Relaxed structures from a DFT study of AlSb (F-43m); in tension along [100]

They can include metastable forms, forms that only their symmetry keeps from distorting, and reference structures, such as a clean host or a free molecule. Many lattices were held, and may come from another functional.

The crystal (AlSb), relaxed in r2SCAN with its tensile strain held at 1% and its other strains free:
{"group": "I-4m2", "cell": {"a": 4.353, "c": 6.237}, "sites": [["Al", "2a", 0, 0, 0], ["Sb", "2d", 0, 0.5, 0.75]]}

The crystal (AlSb), relaxed in r2SCAN with its tensile strain held at 2.5% and its other strains free:
{"group": "I-4m2", "cell": {"a": 4.333, "c": 6.33}, "sites": [["Al", "2a", 0, 0, 0], ["Sb", "2d", 0, 0.5, 0.75]]}

The crystal (AlSb), relaxed in r2SCAN with its tensile strain held at 5% and its other strains free:
{"group": "I-4m2", "cell": {"a": 4.303, "c": 6.484}, "sites": [["Al", "2a", 0, 0, 0], ["Sb", "2d", 0, 0.5, 0.75]]}

The crystal (AlSb), relaxed in r2SCAN with its tensile strain held at 7.5% and its other strains free:
{"group": "I-4m2", "cell": {"a": 4.275, "c": 6.639}, "sites": [["Al", "2a", 0, 0, 0], ["Sb", "2d", 0, 0.5, 0.75]]}

The crystal (AlSb), relaxed in r2SCAN with its tensile strain held at 10% and its other strains free:
{"group": "I-4m2", "cell": {"a": 4.251, "c": 6.793}, "sites": [["Al", "2a", 0, 0, 0], ["Sb", "2d", 0, 0.5, 0.75]]}

The crystal (AlSb), relaxed in r2SCAN with its tensile strain held at 12.5% and its other strains free:
{"group": "I-4m2", "cell": {"a": 4.229, "c": 6.948}, "sites": [["Al", "2a", 0, 0, 0], ["Sb", "2d", 0, 0.5, 0.75]]}

The crystal (AlSb), relaxed in r2SCAN with its tensile strain held at 15% and its other strains free:
{"group": "I-4m2", "cell": {"a": 4.21, "c": 7.102}, "sites": [["Al", "2a", 0, 0, 0], ["Sb", "2d", 0, 0.5, 0.75]]}

The crystal (AlSb), relaxed in r2SCAN with its tensile strain held at 17.5% and its other strains free:
{"group": "I-4m2", "cell": {"a": 4.195, "c": 7.256}, "sites": [["Al", "2a", 0, 0, 0], ["Sb", "2d", 0, 0.5, 0.75]]}

The crystal (AlSb), relaxed in r2SCAN with its tensile strain held at 20% and its other strains free:
{"group": "I-4m2", "cell": {"a": 4.182, "c": 7.411}, "sites": [["Al", "2a", 0, 0, 0], ["Sb", "2d", 0, 0.5, 0.75]]}

The crystal (AlSb), relaxed in r2SCAN with its tensile strain held at 22.5% and its other strains free:
{"group": "I-4m2", "cell": {"a": 4.171, "c": 7.565}, "sites": [["Al", "2a", 0, 0, 0], ["Sb", "2d", 0, 0.5, 0.75]]}

The crystal (AlSb), relaxed in r2SCAN with its tensile strain held at 25% and its other strains free:
{"group": "I-4m2", "cell": {"a": 4.158, "c": 7.72}, "sites": [["Al", "2a", 0, 0, 0], ["Sb", "2d", 0, 0.5, 0.75]]}

The crystal (AlSb), relaxed in r2SCAN with its tensile strain held at 27.5% and its other strains free:
{"group": "I-4m2", "cell": {"a": 4.145, "c": 7.874}, "sites": [["Al", "2a", 0, 0, 0], ["Sb", "2d", 0, 0.5, 0.75]]}

The crystal (AlSb), relaxed in r2SCAN with its tensile strain held at 30% and its other strains free:
{"group": "I-4m2", "cell": {"a": 4.121, "c": 8.028}, "sites": [["Al", "2a", 0, 0, 0], ["Sb", "2d", 0, 0.5, 0.75]]}

The crystal (AlSb), relaxed in r2SCAN with its tensile strain held at 35% and its other strains free:
{"group": "I-4m2", "cell": {"a": 4.025, "c": 8.337}, "sites": [["Al", "2a", 0, 0, 0], ["Sb", "2d", 0, 0.5, 0.75]]}

The crystal (AlSb), relaxed in r2SCAN with its tensile strain held at 33.75% and its other strains free:
{"group": "I-4m2", "cell": {"a": 4.071, "c": 8.26}, "sites": [["Al", "2a", 0, 0, 0], ["Sb", "2d", 0, 0.5, 0.75]]}

The crystal (AlSb), relaxed in r2SCAN with its tensile strain held at 32.5% and its other strains free:
{"group": "I-4m2", "cell": {"a": 4.083, "c": 8.183}, "sites": [["Al", "2a", 0, 0, 0], ["Sb", "2d", 0, 0.5, 0.75]]}

The crystal (AlSb), relaxed in PBEsol with its tensile strain held at 1% and its other strains free:
{"group": "I-4m2", "cell": {"a": 4.34, "c": 6.219}, "sites": [["Al", "2a", 0, 0, 0], ["Sb", "2d", 0, 0.5, 0.75]]}

The crystal (AlSb), relaxed in PBEsol with its tensile strain held at 2.5% and its other strains free:
{"group": "I-4m2", "cell": {"a": 4.319, "c": 6.312}, "sites": [["Al", "2a", 0, 0, 0], ["Sb", "2d", 0, 0.5, 0.75]]}

The crystal (AlSb), relaxed in PBEsol with its tensile strain held at 5% and its other strains free:
{"group": "I-4m2", "cell": {"a": 4.287, "c": 6.466}, "sites": [["Al", "2a", 0, 0, 0], ["Sb", "2d", 0, 0.5, 0.75]]}

The crystal (AlSb), relaxed in PBEsol with its tensile strain held at 7.5% and its other strains free:
{"group": "I-4m2", "cell": {"a": 4.258, "c": 6.62}, "sites": [["Al", "2a", 0, 0, 0], ["Sb", "2d", 0, 0.5, 0.75]]}

The crystal (AlSb), relaxed in PBEsol with its tensile strain held at 10% and its other strains free:
{"group": "I-4m2", "cell": {"a": 4.233, "c": 6.774}, "sites": [["Al", "2a", 0, 0, 0], ["Sb", "2d", 0, 0.5, 0.75]]}

The crystal (AlSb), relaxed in PBEsol with its tensile strain held at 12.5% and its other strains free:
{"group": "I-4m2", "cell": {"a": 4.208, "c": 6.927}, "sites": [["Al", "2a", 0, 0, 0], ["Sb", "2d", 0, 0.5, 0.75]]}

The crystal (AlSb), relaxed in PBEsol with its tensile strain held at 15% and its other strains free:
{"group": "I-4m2", "cell": {"a": 4.185, "c": 7.081}, "sites": [["Al", "2a", 0, 0, 0], ["Sb", "2d", 0, 0.5, 0.75]]}

The crystal (AlSb), relaxed in PBEsol with its tensile strain held at 17.5% and its other strains free:
{"group": "I-4m2", "cell": {"a": 4.17, "c": 7.235}, "sites": [["Al", "2a", 0, 0, 0], ["Sb", "2d", 0, 0.5, 0.75]]}

The crystal (AlSb), relaxed in PBEsol with its tensile strain held at 20% and its other strains free:
{"group": "I-4m2", "cell": {"a": 4.151, "c": 7.389}, "sites": [["Al", "2a", 0, 0, 0], ["Sb", "2d", 0, 0.5, 0.75]]}

The crystal (AlSb), relaxed in PBEsol with its tensile strain held at 22.5% and its other strains free:
{"group": "I-4m2", "cell": {"a": 4.134, "c": 7.543}, "sites": [["Al", "2a", 0, 0, 0], ["Sb", "2d", 0, 0.5, 0.75]]}

The crystal (AlSb), relaxed in PBEsol with its tensile strain held at 25% and its other strains free:
{"group": "I-4m2", "cell": {"a": 4.109, "c": 7.697}, "sites": [["Al", "2a", 0, 0, 0], ["Sb", "2d", 0, 0.5, 0.75]]}

The crystal (AlSb), relaxed in PBEsol with its tensile strain held at 30% and its other strains free:
{"group": "I-4m2", "cell": {"a": 4.035, "c": 8.005}, "sites": [["Al", "2a", 0, 0, 0], ["Sb", "2d", 0, 0.5, 0.75]]}

The crystal (AlSb), relaxed in PBEsol with its tensile strain held at 32.5% and its other strains free:
{"group": "I-4m2", "cell": {"a": 3.947, "c": 8.159}, "sites": [["Al", "2a", 0, 0, 0], ["Sb", "2d", 0, 0.5, 0.75]]}

The crystal (AlSb), relaxed in PBEsol with its tensile strain held at 27.5% and its other strains free:
{"group": "I-4m2", "cell": {"a": 4.076, "c": 7.851}, "sites": [["Al", "2a", 0, 0, 0], ["Sb", "2d", 0, 0.5, 0.75]]}

The crystal (AlSb), relaxed in RPBE with its tensile strain held at 1% and its other strains free:
{"group": "I-4m2", "cell": {"a": 4.425, "c": 6.338}, "sites": [["Al", "2a", 0, 0, 0], ["Sb", "2d", 0, 0.5, 0.75]]}

The crystal (AlSb), relaxed in RPBE with its tensile strain held at 2.5% and its other strains free:
{"group": "I-4m2", "cell": {"a": 4.405, "c": 6.433}, "sites": [["Al", "2a", 0, 0, 0], ["Sb", "2d", 0, 0.5, 0.75]]}

The crystal (AlSb), relaxed in RPBE with its tensile strain held at 5% and its other strains free:
{"group": "I-4m2", "cell": {"a": 4.376, "c": 6.589}, "sites": [["Al", "2a", 0, 0, 0], ["Sb", "2d", 0, 0.5, 0.75]]}

The crystal (AlSb), relaxed in RPBE with its tensile strain held at 7.5% and its other strains free:
{"group": "I-4m2", "cell": {"a": 4.349, "c": 6.746}, "sites": [["Al", "2a", 0, 0, 0], ["Sb", "2d", 0, 0.5, 0.75]]}

The crystal (AlSb), relaxed in RPBE with its tensile strain held at 10% and its other strains free:
{"group": "I-4m2", "cell": {"a": 4.326, "c": 6.903}, "sites": [["Al", "2a", 0, 0, 0], ["Sb", "2d", 0, 0.5, 0.75]]}

The crystal (AlSb), relaxed in RPBE with its tensile strain held at 12.5% and its other strains free:
{"group": "I-4m2", "cell": {"a": 4.306, "c": 7.06}, "sites": [["Al", "2a", 0, 0, 0], ["Sb", "2d", 0, 0.5, 0.75]]}

The crystal (AlSb), relaxed in RPBE with its tensile strain held at 15% and its other strains free:
{"group": "I-4m2", "cell": {"a": 4.288, "c": 7.217}, "sites": [["Al", "2a", 0, 0, 0], ["Sb", "2d", 0, 0.5, 0.75]]}

The crystal (AlSb), relaxed in RPBE with its tensile strain held at 17.5% and its other strains free:
{"group": "I-4m2", "cell": {"a": 4.274, "c": 7.374}, "sites": [["Al", "2a", 0, 0, 0], ["Sb", "2d", 0, 0.5, 0.75]]}

The crystal (AlSb), relaxed in RPBE with its tensile strain held at 20% and its other strains free:
{"group": "I-4m2", "cell": {"a": 4.261, "c": 7.531}, "sites": [["Al", "2a", 0, 0, 0], ["Sb", "2d", 0, 0.5, 0.75]]}

The crystal (AlSb), relaxed in RPBE with its tensile strain held at 22.5% and its other strains free:
{"group": "I-4m2", "cell": {"a": 4.248, "c": 7.688}, "sites": [["Al", "2a", 0, 0, 0], ["Sb", "2d", 0, 0.5, 0.75]]}

The crystal (AlSb), relaxed in RPBE with its tensile strain held at 25% and its other strains free:
{"group": "I-4m2", "cell": {"a": 4.234, "c": 7.845}, "sites": [["Al", "2a", 0, 0, 0], ["Sb", "2d", 0, 0.5, 0.75]]}

The crystal (AlSb), relaxed in RPBE with its tensile strain held at 27.5% and its other strains free:
{"group": "I-4m2", "cell": {"a": 4.214, "c": 8.001}, "sites": [["Al", "2a", 0, 0, 0], ["Sb", "2d", 0, 0.5, 0.75]]}

The crystal (AlSb), relaxed in RPBE with its tensile strain held at 32.5% and its other strains free:
{"group": "I-4m2", "cell": {"a": 4.149, "c": 8.315}, "sites": [["Al", "2a", 0, 0, 0], ["Sb", "2d", 0, 0.5, 0.75]]}

The crystal (AlSb), relaxed in RPBE with its tensile strain held at 35% and its other strains free:
{"group": "I-4m2", "cell": {"a": 4.077, "c": 8.472}, "sites": [["Al", "2a", 0, 0, 0], ["Sb", "2d", 0, 0.5, 0.75]]}

The crystal (AlSb), relaxed in RPBE with its tensile strain held at 30% and its other strains free:
{"group": "I-4m2", "cell": {"a": 4.185, "c": 8.158}, "sites": [["Al", "2a", 0, 0, 0], ["Sb", "2d", 0, 0.5, 0.75]]}
